First-principles data

| Compound | Symmetry | System | Theory | Remark | Result |
|---|---|---|---|---|---|
| ZnTe | F-43m | +1.2% uniaxial strain along [110] | Stillinger-Weber (force field) | - | elastic strain energy 0.724 meV atom⁻¹; axial stress under uniaxial loading (tensile positive) 0.725 GPa |
| Mg6 Se1 Te5 | R3, #146 | +2% biaxial strain parallel to (10-10) | BEEF-vdW | - | elastic strain energy 4.719 meV atom⁻¹; mean in-plane stress (negative in compression) 1.146 GPa |
| Mg3ZnO4 | P4/mmm | -3% uniaxial strain along [100] | DFT-LDA | - | elastic strain energy 8.653 meV atom⁻¹; axial stress under uniaxial loading (tensile positive) -10.04 GPa |
| Mg3BN3 (magnesium boron nitride) | P4/mmm, #123 | -1.2% [001] uniaxial strain | GGA-PBEsol | - | elastic strain energy 1.281 meV atom⁻¹; axial stress under uniaxial loading (tensile positive) -3.081 GPa |
| Bi1 In2 Ni4 Sb1 Ti4 | I-4, #82 | -1% biaxial strain parallel to (001) | r²SCAN | - | elastic strain energy 2.823 meV atom⁻¹; mean in-plane stress (negative in compression) -2.628 GPa |
| Bi2O2Se (bismuth oxyselenide) | I4/mmm, #139 | ε_biax = +3% in the (100) plane, all other strains zero | DFT-LDA | - | elastic strain energy 19.09 meV atom⁻¹; mean in-plane stress (negative in compression) 5.192 GPa |
| Cs1 Cu1 K4 O2 Se1 | P4/mmm, #123 | -1.5% [001] uniaxial strain | r²SCAN+D3(BJ)-ATM | - | elastic strain energy 1.241 meV atom⁻¹; axial stress under uniaxial loading (tensile positive) -0.950 GPa |
| MgAuZn2Se4 | I-42m | -1.2% biaxial strain in the (001) plane | PET-OMAD-S (machine-learned potential) | - | elastic strain energy 0.884 meV atom⁻¹; mean in-plane stress (negative in compression) -0.509 GPa |
| Ag2 Be1 Ge1 Se1 Te3 | P1, #1 | +3% biaxial strain parallel to (001) | GGA-PBEsol | - | elastic strain energy 7.719 meV atom⁻¹; mean in-plane stress (negative in compression) 1.513 GPa |
| LiCuGa2Se4 | I-4 | +1.5% uniaxial strain along [110], other dimensions held | vdW-DF | - | elastic strain energy 1.208 meV atom⁻¹; axial stress under uniaxial loading (tensile positive) 1.046 GPa |
| tetragonal lead titanate | - | uniaxially strained by +2% along [100], zero transverse strain | GGA-PBEsol | - | elastic strain energy 3.593 meV atom⁻¹; axial stress under uniaxial loading (tensile positive) 4.401 GPa |
| davemaoite (calcium metasilicate) | Pm-3m, #221 | -1% [001] uniaxial strain | MACE-MPA-0+D3(BJ) (machine-learned potential) | - | elastic strain energy 0.962 meV atom⁻¹; axial stress under uniaxial loading (tensile positive) -3.435 GPa |
| Li2TlGaTe4 (lithium thallium gallium telluride) | I-4, #82 | -2% [001] uniaxial strain | r²SCAN | - | elastic strain energy 0.792 meV atom⁻¹; axial stress under uniaxial loading (tensile positive) -0.380 GPa |
| Ca-Zn-Ga-Al compound CaZnGa2Al | I-4m2, #119 | +3% biaxial strain parallel to (001) | HSE | doubtful | elastic strain energy 14.75 meV atom⁻¹ |
| S3 Si1 Tl1 | P-31m, #162 | +1.5% biaxial strain parallel to (0001) | rVV10 | - | elastic strain energy 3.309 meV atom⁻¹; mean in-plane stress (negative in compression) 1.485 GPa |
| Hg3Zn2Te5 (mercury zinc telluride) | I-4m2, #119 | -1.2% [001] uniaxial strain | DFT-LDA | - | elastic strain energy 0.412 meV atom⁻¹; axial stress under uniaxial loading (tensile positive) -0.353 GPa |